{"formula": "non-crystalline In-Zn oxide of metal composition In:Zn = 1:2", "case": "Zn atom (bonded to 4 O; 3.18 Å from the defect) at interstitial H (charge -1; as a hydroxyl; nearest metals Zn at 2.5 Å, Zn at 2.6 Å, Zn at 2.7 Å, Zn at 2.8 Å and Zn at 2.9 Å)", "xc": "LAK on r²SCAN geometries", "remark": "such values missed their lab check; a learned potential made the glass; it may ionize in a larger cell; metals trap two of the electrons, and in HSE06 such forms are almost never as stable as charge +1; includes a lasting rearrangement of the glass", "QCC C_Q for Zn-67 [MHz]": -3.9}
{"formula": "non-crystalline In-Zn oxide of metal composition In:Zn = 1:5", "case": "Zn atom (bonded to 4 O; 3.10 Å from the defect) at interstitial H (charge -1; as a hydroxyl; nearest metals Zn at 2.4 Å, Zn at 2.5 Å, Zn at 2.7 Å, Zn at 2.8 Å and Zn at 2.8 Å)", "xc": "LAK on r²SCAN geometries", "remark": "such values missed their lab check; a learned potential made the glass; it may ionize in a larger cell; metals trap two of the electrons, and in HSE06 such forms are almost never as stable as charge +1", "QCC C_Q for Zn-67 [MHz]": 20.4}
{"formula": "a-InGaZnO (In:Ga:Zn = 1:1:2)", "case": "Zn atom (bonded to 4 O; 3.38 Å from the defect) at an O vacancy (charge 0; the missing O was bonded to 1 In, 1 Ga and 2 Zn; nearest metals Zn at 1.8 Å, In at 1.9 Å, Zn at 1.9 Å, Ga at 2.5 Å and Zn at 3.4 Å)", "xc": "r2SCAN", "remark": "such values missed their lab check; a learned potential made the glass", "QCC C_Q for Zn-67 [MHz]": -24.6, "EFG asymmetry parameter η": 0.57}
{"formula": "non-crystalline Ga-Zn oxide of metal composition Ga:Zn = 1:5", "case": "Zn atom (bonded to 4 O at 1.87 to 2.34 Å), quenched, defect-free, sample ID 3", "xc": "r²SCAN with semicore states", "remark": "such values missed their lab check; a learned potential made the glass", "QCC C_Q for Zn-67 [MHz]": 39.0}
{"formula": "non-crystalline Ga-Zn oxide of metal composition Ga:Zn = 1:2", "case": "Zn atom (bonded to 4 O at 1.90 to 2.23 Å), quenched, defect-free, sample ID 6", "xc": "LAK on r²SCAN geometries", "remark": "such values missed their lab check; a learned potential made the glass", "QCC C_Q for Zn-67 [MHz]": 38.3}
{"formula": "a-InGaZnO (In:Ga:Zn = 2:1:2)", "case": "Zn atom (with a share of the trapped electrons; neighbours O at 2.10, 2.13, 2.15 and 2.27 Å; nearest metal Ga at 2.61 Å; 1.92 Å from the defect) at an O vacancy (charge 0; the missing O was bonded to 2 Ga and 1 Zn; nearest metals Ga at 1.3 Å, Zn at 1.9 Å, Ga at 2.7 Å, Zn at 2.8 Å and In at 3.4 Å)", "xc": "r2SCAN", "remark": "such values missed their lab check; a learned potential made the glass; includes a lasting rearrangement of the glass; the sign means little, as η is near 1", "QCC C_Q for Zn-67 [MHz]": 10.8, "EFG asymmetry parameter η": 0.93}
{"formula": "non-crystalline Ga-Zn oxide of metal composition Ga:Zn = 2:1", "case": "Zn atom (bonded to 3 O at 1.86 to 1.90 Å), quenched, defect-free, sample ID 8", "xc": "LAK on r²SCAN geometries", "remark": "such values missed their lab check; a learned potential made the glass", "QCC C_Q for Zn-67 [MHz]": 59.0}
{"formula": "amorphous In-Zn oxide (In:Zn = 2:1)", "case": "Zn atom (bonded to 4 O; 3.67 Å from the defect) at an O vacancy holding one H (charge +1; as H on metal; the missing O was bonded to 1 In and 2 Zn; nearest metals Zn at 1.9 Å, In at 1.9 Å, Zn at 2.4 Å, In at 3.4 Å and In at 3.5 Å)", "xc": "LAK on r²SCAN geometries", "remark": "such values missed their lab check; a learned potential made the glass", "QCC C_Q for Zn-67 [MHz]": 17.8}
{"formula": "a-InGaZnO (In:Ga:Zn = 1:1:4)", "case": "Zn atom (bonded to 4 O at 1.90 to 2.05 Å), quenched, defect-free, sample ID 6", "xc": "LAK on r²SCAN geometries", "remark": "such values missed their lab check; a learned potential made the glass", "QCC C_Q for Zn-67 [MHz]": -24.2}
{"formula": "a-InGaZnO (In:Ga:Zn = 1:4:1)", "case": "Zn atom (bonded to 5 O; 3.19 Å from the defect) at an O vacancy holding one H (charge +1; as H on metal; the missing O was bonded to 1 In, 2 Ga and 1 Zn; nearest metals Ga at 1.8 Å, In at 2.3 Å, Ga at 2.8 Å, Zn at 2.9 Å and Zn at 3.2 Å)", "xc": "r2SCAN", "remark": "such values missed their lab check; a learned potential made the glass", "QCC C_Q for Zn-67 [MHz]": -16.6, "EFG asymmetry parameter η": 0.27}
{"formula": "a-InGaZnO (In:Ga:Zn = 1:2:1)", "case": "Zn atom (bonded to 5 O; 3.57 Å from the defect) at interstitial H (charge -1; as H on metal; nearest metals In at 1.7 Å, Ga at 2.5 Å, Ga at 3.1 Å, Ga at 3.1 Å and In at 3.2 Å)", "xc": "HSE06 on r²SCAN geometries", "remark": "such values missed their lab check; a learned potential made the glass; usually not the lowest form at this charge; the sign means little, as η is near 1", "QCC C_Q for Zn-67 [MHz]": -10.2}
{"formula": "a-InGaZnO (In:Ga:Zn = 2:1:3)", "case": "Zn atom (bonded to 4 O; 2.98 Å from the defect) at an O vacancy with one H 2.2 Å away (charge -1; as H on metal; the missing O was bonded to 1 Ga and 2 Zn; the metals nearest to the vacant site are In at 1.6 Å, In at 1.8 Å, Ga at 2.5 Å, Zn at 2.6 Å and Zn at 3.2 Å)", "xc": "r2SCAN", "remark": "such values missed their lab check; a learned potential made the glass; the structure isn't a minimum in HSE06; metals trap two of the electrons, and in HSE06 such forms are almost never as stable as charge +1; includes a lasting rearrangement of the glass", "QCC C_Q for Zn-67 [MHz]": 23.4, "EFG asymmetry parameter η": 0.14}
{"formula": "non-crystalline Ga-Zn oxide of metal composition Ga:Zn = 1:1", "case": "Zn atom (bonded to 3 O; 3.67 Å from the defect) at an O vacancy (charge 0; the missing O was bonded to 2 Ga and 1 Zn; nearest metals Ga at 1.5 Å, Ga at 1.6 Å, Zn at 2.3 Å, Zn at 3.3 Å and Ga at 3.6 Å)", "xc": "r2SCAN", "remark": "such values missed their lab check; a learned potential made the glass", "QCC C_Q for Zn-67 [MHz]": 55.9, "EFG asymmetry parameter η": 0.28}
{"formula": "a-InGaZnO (In:Ga:Zn = 1:3:6)", "case": "Zn atom (bonded to 5 O at 1.94 to 2.28 Å), quenched, defect-free, sample ID 5", "xc": "r²SCAN with semicore states", "remark": "such values missed their lab check; a learned potential made the glass", "QCC C_Q for Zn-67 [MHz]": -21.1}
{"formula": "non-crystalline In-Zn oxide of metal composition In:Zn = 1:3", "case": "Zn atom (bonded to 4 O at 1.95 to 2.09 Å), quenched, defect-free, sample ID 6", "xc": "LAK on r²SCAN geometries", "remark": "such values missed their lab check; a learned potential made the glass", "QCC C_Q for Zn-67 [MHz]": 49.3}
{"formula": "amorphous In-Ga-Zn oxide (In:Ga:Zn = 2:3:1)", "case": "Zn atom (bonded to 4 O; 3.42 Å from the defect) at interstitial H (charge -1; as a hydroxyl; nearest metals Zn at 2.4 Å, In at 2.5 Å, In at 2.5 Å, Ga at 2.7 Å and Ga at 2.7 Å)", "xc": "HSE06 on r²SCAN geometries", "remark": "such values missed their lab check; a learned potential made the glass; metals trap two of the electrons, and in HSE06 such forms are almost never as stable as charge +1; the sign means little, as η is near 1", "QCC C_Q for Zn-67 [MHz]": -9.1}
{"formula": "a-InGaZnO (In:Ga:Zn = 1:3:2)", "case": "Zn atom (bonded to 4 O; 2.44 Å from the defect) at interstitial H (charge +1; as a hydroxyl; nearest metals Ga at 2.3 Å, Zn at 2.4 Å, Zn at 2.4 Å, Ga at 2.7 Å and Zn at 2.7 Å)", "xc": "r2SCAN", "remark": "such values missed their lab check; a learned potential made the glass", "QCC C_Q for Zn-67 [MHz]": -24.8, "EFG asymmetry parameter η": 0.61}